Calculated properties

Within r²SCAN+rVV10//rev-vdW-DF2, the reaction SiH3Cl* → SiH3* + Cl* on Co/Si-terminated CoSi(100) precovered with 8.5 Cl per nm² (1.17 nm² cell) (remark: the same calculation in rev-vdW-DF2 missed its lab check on clean surfaces' barriers; the saddle has no imaginary mode on a rigid slab; the layer rearranges into a higher form than its reference, and a lower one may exist; the slab's lower magnetic state isn't used) is found to have a transition-state energy referenced to the vapor-phase reactant of 3.11 eV.
Within RPBE//rev-vdW-DF2, the reaction Rh(MeCp)(chd)* → Rh(cyclo[CH2CHCHCHCHCH])(MeCp)* + H* on Rh(111) precovered with 7.6 CO per nm² (1.57 nm² cell, chd: 1,3-cyclohexadiene) (remark: the barrier may be too high, as the path starts above the reactants' lowest state; any barrier to entering the layer is left out) is found to have a transition-state energy referenced to the vapor-phase reactant of 1.02 eV.